Computed values

## P$\bar{4}$m2 InGaSb$_{2}$(100) [zincblende (110)] on F$\bar{4}$3m BeTe(110)
r2SCAN+rVV10 with HSE06 band edges results
valence band offset (InGaSb$_{2}$ relative to BeTe): 0.738 eV
conduction band offset (InGaSb$_{2}$ relative to BeTe): -1.53 eV

## Pnma TaVO$_{5}$(100) on P4$_{2}$/mnm SnO$_{2}$(101)
r2SCAN+rVV10 with HSE06 band edges results
valence band offset (TaVO$_{5}$ relative to SnO$_{2}$): 0.286 eV
conduction band offset (TaVO$_{5}$ relative to SnO$_{2}$): 0.931 eV

## F$\bar{4}$3m SiGe(110) on Fm$\bar{3}$m PbTe(110), coincidence cell 2
r2SCAN+rVV10 with HSE06 band edges results
valence band offset (SiGe relative to PbTe): 0.413 eV
conduction band offset (SiGe relative to PbTe): 1.04 eV

## Ibam SiS$_{2}$(010) on F$\bar{4}$3m InP(110)
r2SCAN+rVV10 with HSE06 band edges results
valence band offset (SiS$_{2}$ relative to InP): -1.47 eV
conduction band offset (SiS$_{2}$ relative to InP): 1.02 eV

## R$\bar{3}$m Ca$_{2}$AsI(10$\bar{1}$4) on Pm$\bar{3}$m SrTiO$_{3}$(100)
r2SCAN+rVV10 with HSE06 band edges results
valence band offset (Ca$_{2}$AsI relative to SrTiO$_{3}$): 2.94 eV
conduction band offset (Ca$_{2}$AsI relative to SrTiO$_{3}$): 1.71 eV

## I23 Bi12GeO20(110) on Ia-3 Tm2O3(110)
r2SCAN+rVV10 with HSE06 band edges results
remark: 4f levels left out
valence band offset (Bi$_{12}$GeO$_{20}$ relative to Tm$_{2}$O$_{3}$): 0.669 eV
conduction band offset (Bi$_{12}$GeO$_{20}$ relative to Tm$_{2}$O$_{3}$): -1.60 eV

## F$\bar{4}$3m CdS(110) on Pnma LaYO$_{3}$(100)
r2SCAN+rVV10 with HSE06 band edges results
valence band offset (CdS relative to LaYO$_{3}$): 0.756 eV
conduction band offset (CdS relative to LaYO$_{3}$): -3.49 eV

## Fm$\bar{3}$m RbCl(100) on C2/c SrGa$_{4}$O$_{7}$(001), coincidence cell 2
r2SCAN+rVV10 with HSE06 band edges results
valence band offset (RbCl relative to SrGa$_{4}$O$_{7}$): -0.402 eV
conduction band offset (RbCl relative to SrGa$_{4}$O$_{7}$): 1.52 eV

## R$\bar{3}$m Ba$_{3}$P$_{2}$O$_{8}$(0001) on Fd$\bar{3}$m Ge(100)
r2SCAN+rVV10 with HSE06 band edges results
valence band offset (Ba$_{3}$P$_{2}$O$_{8}$ relative to Ge): -2.90 eV
conduction band offset (Ba$_{3}$P$_{2}$O$_{8}$ relative to Ge): 3.49 eV

## P2$_{1}$3 ZrOS(110) on Pnma LaInO$_{3}$(001), coincidence cell 2
r2SCAN+rVV10 with HSE06 band edges results
valence band offset (ZrOS relative to LaInO$_{3}$): 0.723 eV
conduction band offset (ZrOS relative to LaInO$_{3}$): -0.144 eV

## Fm$\bar{3}$m K$_{2}$SiF$_{6}$(111) on Pnma LaInO$_{3}$(110), coincidence cell 2
r2SCAN+rVV10 with HSE06 band edges results
valence band offset (K$_{2}$SiF$_{6}$ relative to LaInO$_{3}$): -4.05 eV
conduction band offset (K$_{2}$SiF$_{6}$ relative to LaInO$_{3}$): 1.80 eV

## F$\bar{4}$3m AlSb(110) on P4$_{1}$2$_{1}$2 SiO$_{2}$(100)
r2SCAN+rVV10 with HSE06 band edges results
valence band offset (AlSb relative to SiO$_{2}$): 4.02 eV
conduction band offset (AlSb relative to SiO$_{2}$): -1.98 eV

## Fm-3m KF(100) on Pm-3m LaAlO3(110), fit 2
r2SCAN+rVV10 with HSE06 band edges results
valence band offset (KF relative to LaAlO$_{3}$): -2.30 eV
conduction band offset (KF relative to LaAlO$_{3}$): 1.23 eV

## R$\bar{3}$ BiI$_{3}$(01$\bar{1}$2) on P4$_{1}$2$_{1}$2 SiO$_{2}$(101)
r2SCAN+rVV10 with HSE06 band edges results
valence band offset (BiI$_{3}$ relative to SiO$_{2}$): 2.36 eV
conduction band offset (BiI$_{3}$ relative to SiO$_{2}$): -3.19 eV

## R-3m B(11-20) on F-43m ZnSe(110)
r2SCAN+rVV10 with HSE06 band edges results
valence band offset (B relative to ZnSe): 1.20 eV
conduction band offset (B relative to ZnSe): 0.909 eV

## Cmce BaSiN$_{2}$(010) on F$\bar{4}$3m ZnS(110)
r2SCAN+rVV10 with HSE06 band edges results
valence band offset (BaSiN$_{2}$ relative to ZnS): 3.04 eV
conduction band offset (BaSiN$_{2}$ relative to ZnS): 3.77 eV

## P2/c GdTaO$_{4}$(001) on I$\bar{4}$ Cu$_{2}$ZnSnS$_{4}$(100), coincidence cell 2
r2SCAN+rVV10 with HSE06 band edges results
remark: 4f levels left out
valence band offset (GdTaO$_{4}$ relative to Cu$_{2}$ZnSnS$_{4}$): -2.52 eV
conduction band offset (GdTaO$_{4}$ relative to Cu$_{2}$ZnSnS$_{4}$): 1.76 eV

## P4/nmm CaHBr(001) on F$\bar{4}$3m GaAs(110)
r2SCAN+rVV10 with HSE06 band edges results
valence band offset (CaHBr relative to GaAs): -2.37 eV
conduction band offset (CaHBr relative to GaAs): 1.48 eV

## P$\bar{4}$3m Cu$_{3}$VSe$_{4}$(110) on P6$_{3}$/mmc WS$_{2}$(0001)
r2SCAN+rVV10 with HSE06 band edges results
valence band offset (Cu$_{3}$VSe$_{4}$ relative to WS$_{2}$): 0.772 eV
conduction band offset (Cu$_{3}$VSe$_{4}$ relative to WS$_{2}$): 0.965 eV

## I$\bar{4}$ ZnAl$_{2}$Se$_{4}$(100) on P6$_{3}$mc ZnO(11$\bar{2}$0)
r2SCAN+rVV10 with HSE06 band edges results
valence band offset (ZnAl$_{2}$Se$_{4}$ relative to ZnO): -1.13 eV
conduction band offset (ZnAl$_{2}$Se$_{4}$ relative to ZnO): -0.420 eV

## Fm$\bar{3}$m NaCl(100) on Cmcm Ta$_{3}$N$_{5}$(001)
r2SCAN+rVV10 with HSE06 band edges results
valence band offset (NaCl relative to Ta$_{3}$N$_{5}$): -2.51 eV
conduction band offset (NaCl relative to Ta$_{3}$N$_{5}$): 1.94 eV

## R$\bar{3}$m LaSb$_{5}$O$_{12}$(10$\bar{1}$1) on P6$_{3}$/mmc MoTe$_{2}$(0001)
r2SCAN+rVV10 with HSE06 band edges results
valence band offset (LaSb$_{5}$O$_{12}$ relative to MoTe$_{2}$): -0.972 eV
conduction band offset (LaSb$_{5}$O$_{12}$ relative to MoTe$_{2}$): 2.52 eV

## Pnma NaMgF$_{3}$(010) on Pbca HfO$_{2}$(010)
r2SCAN+rVV10 with HSE06 band edges results
valence band offset (NaMgF$_{3}$ relative to HfO$_{2}$): -2.72 eV
conduction band offset (NaMgF$_{3}$ relative to HfO$_{2}$): 0.878 eV

## Pna21 ZnCl2(010) on Fd-3m Si(100)
r2SCAN+rVV10 with HSE06 band edges results
valence band offset (ZnCl$_{2}$ relative to Si): -3.46 eV
conduction band offset (ZnCl$_{2}$ relative to Si): 0.992 eV

## R$\bar{3}$c CaCO$_{3}$(0001) on Fd$\bar{3}$m Si(111)
r2SCAN+rVV10 with HSE06 band edges results
valence band offset (CaCO$_{3}$ relative to Si): -2.55 eV
conduction band offset (CaCO$_{3}$ relative to Si): 3.47 eV

## Fm$\bar{3}$m Ba$_{2}$MgWO$_{6}$(110) on Pm$\bar{3}$m SrTiO$_{3}$(110), coincidence cell 2
r2SCAN+rVV10 with HSE06 band edges results
valence band offset (Ba$_{2}$MgWO$_{6}$ relative to SrTiO$_{3}$): -0.521 eV
conduction band offset (Ba$_{2}$MgWO$_{6}$ relative to SrTiO$_{3}$): 0.433 eV

## Fm$\bar{3}$m Rb$_{2}$O(100) on I$\bar{4}$3d Bi$_{4}$Si$_{3}$O$_{12}$(100)
r2SCAN+rVV10 with HSE06 band edges results
valence band offset (Rb$_{2}$O relative to Bi$_{4}$Si$_{3}$O$_{12}$): 2.82 eV
conduction band offset (Rb$_{2}$O relative to Bi$_{4}$Si$_{3}$O$_{12}$): 0.736 eV

## I-42m Cu2ZnSiTe4(110) on Cmcm TlI(010)
r2SCAN+rVV10 with HSE06 band edges results
valence band offset (Cu$_{2}$ZnSiTe$_{4}$ relative to TlI): 1.05 eV
conduction band offset (Cu$_{2}$ZnSiTe$_{4}$ relative to TlI): -0.319 eV

## P6$_{3}$/mmc GaSe(0001) on C2/c Ta$_{2}$O$_{5}$(110)
r2SCAN+rVV10 with HSE06 band edges results
valence band offset (GaSe relative to Ta$_{2}$O$_{5}$): 1.36 eV
conduction band offset (GaSe relative to Ta$_{2}$O$_{5}$): -1.54 eV

## P2$_{1}$/m HfSe$_{3}$(101) on F$\bar{4}$3m AlAs(100)
r2SCAN+rVV10 with HSE06 band edges results
valence band offset (HfSe$_{3}$ relative to AlAs): 0.577 eV
conduction band offset (HfSe$_{3}$ relative to AlAs): -0.577 eV

## P$\bar{1}$ HfZrO$_{4}$(101) [baddeleyite (-101)] on P2$_{1}$/c As$_{2}$Se$_{3}$(010)
r2SCAN+rVV10 with HSE06 band edges results
valence band offset (HfZrO$_{4}$ relative to As$_{2}$Se$_{3}$): -2.36 eV
conduction band offset (HfZrO$_{4}$ relative to As$_{2}$Se$_{3}$): 1.04 eV

## Pnma SrHfO$_{3}$(010) on P4/nmm ThOS(001)
r2SCAN+rVV10 with HSE06 band edges results
valence band offset (SrHfO$_{3}$ relative to ThOS): -0.258 eV
conduction band offset (SrHfO$_{3}$ relative to ThOS): 3.64 eV